Calculated properties

Within a thermal average over PBEsol's bands (fitted to HSE06's, with spin-orbit coupling), cubic ordered Cd0.25Zn0.75S (P-43m, cubic) is found to have a valence-band conductivity effective mass based on HSE06 bands of 1.012 mₑ.